DD-PBE0 on HSE06 geometries gives Ti on the Zr site adjacent to Hf on the Zr site in monoclinic ZrO2 (charge -2, spin 1, about C1 symmetry, nucleus: Zr with 7 O at 1.98 to 2.32 Å, 3.93 Å from the atom with the most spin) an atomic spin population (Voronoi partitioning) of 0.020 electrons.
PBEsol at r2SCAN's lattice gives the H interstitial in C-type Sc2O3 (charge -1, C3 symmetry, local vibrational mode: the highest of 2, 2-fold degenerate) a vibrational wavenumber in the harmonic approximation using a cell with 80 sites and a single k point of 1211 cm⁻¹.